Simulation summary

crystal & space group & theory & magnetic moment [μB per atom] \\
\hline
PtCuF6 & #148 & vdW-DF-cx & 0.13 \\